According to rev-vdW-DF2, H$_{2}$O$_{2}$* dissociation to OOH* + H* at the (111) surface of iridium (remark: not checked against measurements) has a reaction energy (each species adsorbed separately) of -0.04 eV.
At the RPBE//rev-vdW-DF2 level, scission of surface-bound CCHCHC(C)CHC into surface-bound CCHCHCCHC and a carbon adatom on Ru(0001) (remark: not checked against measurements) shows a reaction energy (each species adsorbed separately) of -0.19 eV.
According to RPBE//rev-vdW-DF2, the reaction Al(N(CH3)2)2(acac)* → Al(N(CH3)2)(acac)* + N(CH3)2* on Al-terminated θ-CuAl2(001) (acac: acetylacetonate) (remark: this method puts whole depositions too far uphill) has a reaction energy (each species adsorbed separately) of -0.11 eV.
At the rev-vdW-DF2//r²SCAN+rVV10 level, the reaction MoO2Cl2 → MoO2Cl2* (between the inhibitors) at a full inhibitor layer of C6H6 (bound by C6H6 → C6H5* + ½ H2; 2.6 per nm²) on clean molybdenum (110) surface (1.54 nm² cell) (remark: not checked against measurements; the inhibitors move aside, over an unknown barrier) shows a reaction energy (from the separated reactants to the adsorbed products) of -1.77 eV.
According to optB88-vdW//rev-vdW-DF2, the reaction CH3C(CH3)NCHC* → CH3C(CH2)NCHC* + H* on Si-terminated CoSi2(111) (remark: not checked against measurements) has a reaction energy (each species adsorbed separately) of 0.37 eV.
At the rev-vdW-DF2//r²SCAN+rVV10 level, the reaction Si2H6(g) → Si2H5* + H* (dissociative adsorption) at neighbouring atoms of two dimers in one row (bare Ge and bare Ge) on clean Si(001)-(2×1) surface (2.36 nm² cell) (remark: not checked against measurements; a state with two lone dangling bonds may have a lower, spin-polarized form) shows a reaction energy (from the separated reactants to the product) of -1.29 eV.
At the ωB97M-V//r²SCAN+rVV10 with a CCSD(T) cluster correction level, the reaction SiH2(g) + H* → SiH3* (insertion in a surface bond) at a surface Si atom on H-passivated Si(001)-(2×1) with one C atom immediately below the reaction site (2.36 nm² cell) (remark: not checked against measurements; a structure isn't fully relaxed) shows a reaction energy (from the separated reactants to the product) of -2.70 eV.
According to r²SCAN+rVV10, the reaction O-H* + MoO2Cl2 → O-MoO2Cl* + HCl (first ligand exchange) on hydroxylated anatase TiO2(001), with 4.7 terminal OH per nm² (1.28 nm² cell) (remark: not checked against measurements) has a reaction energy (from the separated reactants to the separated products) of -0.12 eV, a reaction energy (from the separated reactants to the separated products, at the best site found) of -0.60 eV, a reaction energy (from the separated reactants to the adsorbed products, before desorption) of -0.61 eV and a desorption energy of the gaseous product of 0.50 eV.
According to r²SCAN+rVV10, the reaction Mo(NMe2)4 → Mo(NMe2)3* + NMe2* (with one of the surface's OH2 pulled off it and onto the Mo in the product's settled form; Mo(NMe2)4 = tetrakis(dimethylamido)molybdenum) on a-Ta$_{2}$O$_{5}$ with a surface OH coverage of 4.7 per nm² (1.27 nm² cell) (remark: not checked against measurements; one patch of a glass that a learned potential made; the slab has a lower form) has a reaction energy (from the separated reactants to the adsorbed products, with the surface annealed) of -1.51 eV.
According to RPBE//rev-vdW-DF2, splitting of chemisorbed SiBr$_{3}$I into adsorbed SiBr$_{3}$ and an iodine adatom on Si-terminated MoSi$_{2}$(112) with the tetragonal structure (remark: not checked against measurements; an adsorbate has partly split) has a reaction energy (each species adsorbed separately) of -1.52 eV.
At the r²SCAN+rVV10 level, the etch step (*Si)2SiF2 → the surface without it + SiF2(g) (SiF2 leaving; once the site has reacted with 1 HF) on Si(100)-(2×1), with one H on each dimer atom (1.18 nm² cell) (remark: this method missed its lab check on desorption) shows a reaction energy (to the separated products) of 3.56 eV.
According to optB88-vdW//rev-vdW-DF2, the reaction Ni(dmap)* → Ni* + dmap* on Al/Ni-terminated NiAl(110) (dmap: 1-dimethylamino-2-propoxide) (remark: this method puts whole depositions too far uphill) has a reaction energy (each species adsorbed separately) of 0.46 eV.
According to ωB97M-V//r²SCAN+rVV10, the reaction NH2* + H* → NH3(g) (recombinative desorption) at two neighbouring top atoms (Ga-NH2 and Ga-H) on H-terminated GaN(0001) apart from the reaction site (H on three top atoms in four, 1.05 nm² cell) (remark: not checked against measurements; the surface rearranged as it relaxed) has a reaction energy (to the separated products) of 3.11 eV, a reaction energy (to the adsorbed products, before desorption) of 1.23 eV and a desorption energy of the gaseous product of 1.88 eV.
At the r²SCAN+rVV10 level, the reaction [CH3S]* + Hf(NMe2)4 → NMe2* + [CH3S]Hf(NMe2)3 (Hf(NMe2)4 = tetrakis(dimethylamido)hafnium) at a full inhibitor layer of methanethiol (bound by MeSH + OH* → CH3S* + H2O; 3.3 per nm²), less one molecule per cell, on a-HfO$_{2}$ with a surface OH coverage of 6.7 per nm² (1.19 nm² cell) (remark: not checked against measurements; one patch of a glass that a learned potential made) shows a reaction energy (from the separated reactants to the separated products) of 0.19 eV.
According to HSE06-D3(BJ)//r²SCAN+rVV10, the reaction N-H* + Hf(NMe2)4 → N-Hf(NMe2)3* + HNMe2 (Hf(NMe2)4 = tetrakis(dimethylamido)hafnium) at a full inhibitor layer of (dimethylamino)trimethylsilane (bound by SiMe3(NMe2) + H* → SiC3H9* + C2H7N; 2.0 per nm²), less one molecule per cell, on β-Si$_{3}$N$_{4}$(0001) with 6.0 OH/nm² and 6.0 NH/nm² (1.50 nm² cell) (remark: not checked against measurements; other bonds change too; the slab has a lower form) has a reaction energy (from the separated reactants to the separated products) of -0.62 eV.
According to rev-vdW-DF2, the reaction HCO* → CH* + O* on Cu(111) (remark: not checked against measurements) has a reaction energy (each species adsorbed separately) of 0.60 eV.